Calculated properties

formula, case, functional, substitution energy E_sub [eV]
wolframite-type scandium tantalate, "Bi atom occupying a Ta lattice site, sublattice concentration 1/4", r2SCAN+D3(BJ)-ATM, 8.11